First-principles data

With HSE, we obtain for the point defect Re$_{\mathrm{Cr}}$ in C11b Cr$_2$Al in I4/mmm (substitution level 1/18) (remark: doubtful: it includes the strain energy of another functional's geometry) a ΔE$_{sub}$ of -1.36 eV. Calculations on the point defect Sn$_{\mathrm{Sb}}$ in strontium calcium antimonide SrCa$_8$Sb$_6$ in R-3 (substitution level 1/12) with AM05 (remark: doubtful: it includes the strain energy of another functional's geometry) yield a ΔE$_{sub}$ of 1.59 eV. Calculations on Ta substituting for Ca in CaRh2 in Fd-3m (1 in 8) with r²SCAN (remark: doubtful) yield a ΔE$_{sub}$ of 0.88 eV. With vdW-DF-C09, we obtain for Bi substituting for Te (next to 1 Al) in LaAlTe2 in Pm (1 in 12) (remark: doubtful: it includes the strain energy of another functional's geometry) a ΔE$_{sub}$ of 1.74 eV. With GGA-PBEsol, we obtain for Pb substituting for Ag (site 2 of 2) in Ag2SbAlTe4 in I-4 (1 in 10) (remark: doubtful) a ΔE$_{sub}$ of 0.72 eV. With PET-MAD-S 1.6 (machine-learned potential), we obtain for the point defect Au$_{\mathrm{Ir}}$ in Hf$_3$Ir$_2$CuAl$_3$ intermetallic in P31m (substitution level 1/6) a ΔE$_{sub}$ of 1.12 eV. Calculations on the point defect Nb$_{\mathrm{Mo}}$ in TaWMo$_2$Co$_{12}$ intermetallic in P-6m2 (substitution level 1/6) with SevenNet-l3i5 (machine-learned potential) yield a ΔE$_{sub}$ of -0.21 eV. Calculations on the point defect K$_{\mathrm{La}}$ in LaYIn$_6$ intermetallic in P4/mmm (substitution level 1/4) with r²SCAN+SOC yield a ΔE$_{sub}$ of 2.43 eV. Calculations on the point defect Li$_{\mathrm{Pt}}$ in potassium platinum hydride K$_3$PtH$_5$ in P4/mbm (substitution level 1/4) with HSE (remark: doubtful: it includes the strain energy of another functional's geometry) yield a ΔE$_{sub}$ of 4.00 eV. Calculations on the point defect Pd$_{\mathrm{Pt}}$ (site 1 of 4) in CoPt$_7$Ni$_6$ intermetallic in C2/m (substitution level 1/21) with GGA-PBEsol yield a ΔE$_{sub}$ of 0.21 eV. With DFT-LDA, we obtain for the point defect Pd$_{\mathrm{Mo}}$ (site 1 of 2) in delta-MoN in P6$_3$mc (substitution level 1/16) (remark: doubtful: it includes the strain energy of another functional's geometry) a ΔE$_{sub}$ of 3.42 eV. With HSE, we obtain for the point defect N$_{\mathrm{O}}$ (site 2 of 3) in NaGeSbO$_5$ in C2/c (substitution level 1/20) a ΔE$_{sub}$ of 4.88 eV. Calculations on the point defect Se$_{\mathrm{S}}$ (site 1 of 3) in Ge$_2$Sb$_4$S$_3$Te$_5$ in Cm (substitution level 1/9) with r²SCAN+rVV10 yield a ΔE$_{sub}$ of 0.11 eV. Calculations on Br substituting for Te (next to 1 Pd, 2 Pt and 1 Se) in PtPdTe2Se2 in Pc (1 in 8) with SCAN+rVV10 (remark: doubtful: it includes the strain energy of another functional's geometry) yield a ΔE$_{sub}$ of 0.36 eV. With GGA-PBEsol, we obtain for the point defect Ta$_{\mathrm{Ti}}$ (site 2 of 3) in Ti$_5$In$_6$ intermetallic in C2/m (substitution level 1/15) a ΔE$_{sub}$ of 1.18 eV. Calculations on the point defect Ag$_{\mathrm{Hg}}$ (site 3 of 5) in mercury zinc telluride Hg$_5$ZnTe$_6$ in P3m1 (substitution level 1/15) with GGA-PBEsol yield a ΔE$_{sub}$ of 0.43 eV. Calculations on the point defect Cd$_{\mathrm{Al}}$ (next to 5 Al, 4 Ni, 4 Ru and 1 Ti) in TiRu$_2$NiAl$_2$ intermetallic in P4mm (substitution level 1/8) with r²SCAN yield a ΔE$_{sub}$ of 2.16 eV. With HSE, we obtain for the point defect Pb$_{\mathrm{Li}}$ in LiCa$_2$NTe in P4/mmm (substitution level 1/6) (remark: doubtful: it includes the strain energy of another functional's geometry) a ΔE$_{sub}$ of 2.61 eV. With r²SCAN+D3(BJ), we obtain for the point defect Si$_{\mathrm{In}}$ in CuAu-type CuInS$_2$ (substitution level 1/8) a ΔE$_{sub}$ of 1.61 eV. Calculations on the point defect In$_{\mathrm{Zr}}$ in ZrSiC$_2$ in P3m1 (substitution level 1/9) with PET-OMAD-S+D3(BJ) (machine-learned potential) yield a ΔE$_{sub}$ of 2.39 eV. Calculations on the point defect Ba$_{\mathrm{Ca}}$ (18-fold site) in Ca$_3$Mg$_7$In$_4$ intermetallic in P-1 (substitution level 1/6) with HSE yield a ΔE$_{sub}$ of -0.18 eV. Calculations on Mg substituting for Ge in NbGe2 in P3212 (1 in 18) with r²SCAN+SOC (remark: doubtful: it includes the strain energy of another functional's geometry) yield a ΔE$_{sub}$ of 0.36 eV. With MACE-MPA-0 (machine-learned potential), we obtain for the point defect C$_{\mathrm{N}}$ (next to 3 Nb and 3 Zr) in zirconium tantalum niobium nitride Zr$_2$TaNb$_3$N$_6$ in Pm (substitution level 1/12) a ΔE$_{sub}$ of 1.50 eV. Calculations on Cl substituting for Se in Ag2CdSnSe4 in I-42m (1 in 20) with r²SCAN+rVV10 (remark: doubtful: it includes the strain energy of another functional's geometry) yield a ΔE$_{sub}$ of -0.18 eV. Calculations on N substituting for S (4-fold site) in V3S4 in P63/m (1 in 16) with GGA-PBEsol yield a ΔE$_{sub}$ of 1.21 eV. With DFT-LDA, we obtain for the point defect Ti$_{\mathrm{Sc}}$ in barium scandium silver oxide Ba$_2$ScAgO$_4$ in P4/mmm (substitution level 1/4) (remark: doubtful: it includes the strain energy of another functional's geometry) a ΔE$_{sub}$ of 0.80 eV. Calculations on the point defect Al$_{\mathrm{Si}}$ (9-fold site) in palladium nickel silicide PdNi$_2$Si$_4$ in R-3m (substitution level 1/16) with r²SCAN+SOC (remark: doubtful: it includes the strain energy of another functional's geometry) yield a ΔE$_{sub}$ of -0.42 eV. With GGA-PBEsol, we obtain for P substituting for O (4-fold site) in ZnGeO3 in Pnma (1 in 24) a ΔE$_{sub}$ of 6.21 eV. Calculations on the point defect K$_{\mathrm{Ba}}$ (site 2 of 2) in barium scandium zirconium oxide Ba$_3$ScZr$_2$O$_9$ in P-3m1 (substitution level 1/6) with r²SCAN+SOC yield a ΔE$_{sub}$ of 4.85 eV. With MACE-MPA-0 (machine-learned potential), we obtain for the point defect Ge$_{\mathrm{Si}}$ (next to 3 Hf and 6 Pt) in hafnium platinum silicide Hf$_3$Pt$_4$Si$_4$ in C2/m (substitution level 1/12) a ΔE$_{sub}$ of 0.68 eV. With r²SCAN+rVV10, we obtain for S substituting for N (site 2 of 3) in Hf3Zr4N7 in R3 (1 in 14) (remark: doubtful) a ΔE$_{sub}$ of 2.45 eV. Calculations on the point defect Pd$_{\mathrm{Ta}}$ in tantalum oxide Ta$_2$O$_5$ in Cmmm (substitution level 1/8) with DFT-LDA (remark: doubtful: it includes the strain energy of another functional's geometry) yield a ΔE$_{sub}$ of 10.97 eV.